DFT results

Fe1 Mn1 Ni1 Pt1 (Imm2, No. 44) / PBEsol+SOC / net spin moment 0.00 μB/atom
Co1 Fe3 Mn1 Ni1 (Amm2, No. 38) / DFT-LDA / net spin moment 1.72 μB/atom